Calculations on LaGa2 (Imma) with r²SCAN yield a near-Fermi-level density of states (DOS, window half-width ≈ 0.2 eV) of 0.572 states/eV per atom.
Calculations on NiAs-type molybdenum mononitride (P63/mmc) (-0.75% uniaxial strain along [1-100]) with PW91 yield a near-Fermi-level density of states (DOS, window half-width ≈ 0.2 eV) of 0.465 states/eV per atom and a mean Fermi speed of 6.962 10⁵ m/s.
With GGA-PBEsol, we obtain for CaIn2Sn (P4/mmm) (on the lattice of CaSnPb2) a near-Fermi-level density of states (DOS, window half-width ≈ 0.2 eV) of 0.529 states/eV per atom.
Calculations on Al2Ga3N3P2 (R3m) with rev-vdW-DF2 (remark: doubtful) yield a near-Fermi-level density of states (DOS, window half-width ≈ 0.2 eV) of 0.078 states/eV per atom.